| Crystal | Case | Functional | Remark | Energy relative to the polar form [meV per 4-atom cell] |
|---|---|---|---|---|
| 1L-GeS in the SnS-type phase | at +2% strain along the armchair axis with the other axis held, in a form with the cell's two metals shifted opposite ways, on the polar form's lattice | DFT-PBEsol | not checked against measurements | 117.57 |